r2SCANh gives Hf2AsON (P3m1) a calculated band-gap energy of 0.4 eV.
HSE06 hybrid DFT predicts that LaAlTeO6 (P312) has a calculated band-gap energy of 5.6 eV.
HSE06 hybrid DFT gives Hf2N2S (P63/mmc) a calculated band-gap energy of 1.8 eV.
r2SCANh predicts that Li15Sb2As3 (Cmcm) has a calculated band-gap energy of 1.3 eV.
HSE06 hybrid DFT gives K4Ca2Sb2Te (I4/mmm) a calculated band-gap energy of 2.2 eV.
r2SCAN meta-GGA predicts that CuMg2Mn3O8 (C2/m) has a calculated band-gap energy of 0.3 eV.
HSE06 hybrid DFT gives CdAl2GeAs4 (I-42m) a calculated band-gap energy of 1.8 eV.
r2SCAN meta-GGA gives NaCo4S5 (P-6m2) a calculated band-gap energy of 0.0 eV.